First-principles data

| Crystal | Space group | Case | Method | Remark | Substitution energy E_sub [eV] |
|---|---|---|---|---|---|
| In2Si2O7 | Fd-3m | Ir substituting for In, 1 in 8 | DFT (r2SCAN) | - | 4.01 |
| SrIr5Zn7 | C2 | Mg substituting for Zn (next to 4 Ir and 6 Zn), 1 in 14 | DFT (PBEsol) | - | 0.15 |
| InN3Sc2 | P2/m | Ge substituting for In (Ge_In), 1 in 4 | DFT (PBEsol) | - | 0.68 |
| Ge3Si2Sn3 | Pm | Sb substituting for Sn (Sb_Sn) (next to 3 Ge and 1 Sn), 1 in 12 | DFT (r2SCAN) | - | 0.55 |
| ScPd | Pm-3m | Au substituting for Pd, 1 in 16 | r²SCAN+SOC | - | 0.04 |
| In3SbTe2 | P-3m1 | Se substituting for Te (Se_Te), 1 in 8 | hybrid DFT (HSE06) | - | -0.12 |
| 2H-CuGaO2 | P63/mmc | Ti substituting for Ga, 1 in 8 | SevenNet-0 (machine-learned potential) | - | -2.91 |
| Ti2W | P-3m1 | Nb substituting for Ti (Nb_Ti), 1 in 36 | PET-OMat-S (machine-learned potential) | - | 0.05 |
| Ge7S3Se2Te2 | P1 | As substituting for Te (site 2 of 2), 1 in 4 | DFT (r2SCAN) | doubtful: it includes the strain energy of another functional's geometry | 0.37 |
| Ca2PdPtSn4 | Amm2 | Ag substituting for Pd (Ag_Pd), 1 in 4 | DFT (PBEsol) | - | 1.30 |
| B6P5As | Cm | S substituting for P (site 2 of 5), 1 in 10 | hybrid DFT (HSE06) | doubtful: it includes the strain energy of another functional's geometry | 2.11 |
| Al2NiO4 | I4_1/amd | C substituting for O (C_O), 1 in 16 | DFT (PBEsol) | - | 6.77 |